{"compound": "SiO2 on strained Si0.75Ge0.25(110), lattice-matched in-plane to Si", "system": "Si dangling bond (backed by three Si, a centre of the Pb family) near the interface, 0.9 Å into the Si0.75Ge0.25 from interface 1, total charge 0, reaction: Si-H + H′2 → Si-H′ + HH′", "method": "HISS", "remark": "one path at one site in one model; the same calculation in HSE06 missed its lab check", "Ea (forward) [eV]": 2.82, "energy of the transition state relative to the final state [eV]": 2.81, "total-energy change from initial to final state [eV]": 0.01}
{"compound": "Si dangling bond backed by three C near the nitrided SiO2/4H-SiC interface on the polar faces", "system": "0.7 Å into the 4H-SiC from interface 1, the Si face, (0001), of 4H-SiC against nitrided SiO2, total charge 0, reaction: Si-H + NH3 → Si-NH2 + H2", "method": "DFT-HSE06", "remark": "one path at one site in one model; an end point may not be fully relaxed; the path dips below its start; not checked against measurements", "Ea (forward) [eV]": 0.55, "total-energy change from initial to final state [eV]": 0.34}
{"compound": "a regular Al-O bond near the interface of Al2O3 on As-terminated GaAs(001)", "system": "2.7 Å into the amorphous Al2O3 from interface 1, the upper As-terminated (001) face of GaAs against Al2O3, total charge 0, reaction: Al-O + H2 → Al-H + H-O", "method": "DFT-r2SCAN", "remark": "one path at one site in one model; the bonds that change differ from those named; not checked against measurements", "Ea (forward) [eV]": 1.07, "energy of the transition state relative to the final state [eV]": 0.80, "total-energy change from initial to final state [eV]": 0.27}
{"compound": "O-vacancy defect near the interface between SiO2 and GaN(1-100)", "system": "0.7 Å into the amorphous SiO2 from interface 1, total charge +2, reaction: H in the O vacancy + H on a nearby anion → the vacancy + H2", "method": "DFT-HSE06", "remark": "one path at one site in one model; the H2 is bound to the site; not checked against measurements", "Ea (forward) [eV]": 0.46, "energy of the transition state relative to the final state [eV]": 0.62, "total-energy change from initial to final state [eV]": -0.16}
{"compound": "a Si dangling bond (backed by two Si and one O) near the interface of Al2O3 on Si(001)", "system": "0.6 Å into the Si from interface 2, the lower (001) face of Si against Al2O3, total charge 0, reaction: Si• + HF → Si-F + H", "method": "LC-ωPBE", "remark": "one path at one site in one model; the released atom ends up bonded, not free; an end point may not be fully relaxed; more than one step, with one saddle converged; the path dips below its start; not checked against measurements", "Ea (forward) [eV]": 1.36}
{"compound": "Si dangling bond back-bonded to two O and one Ge near the SiO2/Ge(001) interface", "system": "1.1 Å into the amorphous SiO2 from interface 2, total charge 0, reaction: Si• + H2 → Si-H + H", "method": "RPBE", "remark": "one path at one site in one model; the bonds that change differ from those named; the released atom ends up bonded, not free; an end point may not be fully relaxed; the path dips below its start; the same calculation in HSE06 missed its lab check", "Ea (forward) [eV]": 1.75, "total-energy change from initial to final state [eV]": 0.34}
{"compound": "regular La-O bonding site near the all-amorphous interface of La2O3 on HfO2", "system": "0.9 Å into the amorphous HfO2 from interface 1, total charge 0, reaction: La-O + H2 → La-H + H-O", "method": "RPBE", "remark": "one path at one site in one model; the H2 is bound to the site; not checked against measurements", "Ea (forward) [eV]": 0.44, "energy of the transition state relative to the final state [eV]": 0.26, "total-energy change from initial to final state [eV]": 0.18}
{"compound": "a regular O atom near the interface of amorphous Al2O3 on SnO(001)", "system": "1.5 Å into the amorphous Al2O3 from interface 2, total charge +1, reaction: O-H → H on another O, sought towards the channel's middle", "method": "HSE06+D3(BJ)", "remark": "one path at one site in one model; not checked against measurements", "Ea (forward) [eV]": 1.61, "energy of the transition state relative to the final state [eV]": 1.78, "total-energy change from initial to final state [eV]": -0.18}
{"compound": "O-vacancy defect near the interface between Al2SiO5 and GaN(0001)", "system": "3.0 Å into the amorphous Al2SiO5 from interface 1, the Ga face, (0001), of GaN against Al2SiO5, total charge +1, reaction: H in the O vacancy → the vacancy + H on a nearby anion", "method": "DFT-HSE06", "remark": "one path at one site in one model; not checked against measurements", "Ea (forward) [eV]": 1.98}
{"compound": "interfacial Ge dangling bond (Si₂Ge back-bonds) at SiO2 on unstrained Si0.25Ge0.75(001)", "system": "1.4 Å into the Si0.25Ge0.75 from interface 1, total charge 0, reaction: Ge-H → bare Ge + H in a nearby bond", "method": "HISS", "remark": "one path at one site in one model; more than one step, with one saddle converged; the same calculation in HSE06 missed its lab check", "Ea (forward) [eV]": 2.50, "energy of the transition state relative to the final state [eV]": 0.77}
{"compound": "regular Si-Si bond near the SiO2/Si0.5Ge0.5(001) interface with Si0.5Ge0.5 strained to Si", "system": "1.6 Å into the Si0.5Ge0.5 from interface 1, total charge 0, reaction: Si-Si + HCl → Si-Cl + H-Si", "method": "HISS", "remark": "one path at one site in one model; more than one step, with one saddle converged; not checked against measurements", "Ea (forward) [eV]": 1.61, "energy of the transition state relative to the final state [eV]": 1.09}
{"compound": "O vacancy in the vicinity of the a-SiO2/a-La2O3 interface", "system": "1.2 Å into the amorphous SiO2 from interface 1, total charge 0, reaction: Si-Si + H2O → Si-OH + H-Si", "method": "DFT-HSE06", "remark": "one path at one site in one model; a route with other bond changes is lower; the reactants have a lower arrangement; not checked against measurements", "Ea (forward) [eV]": 1.71}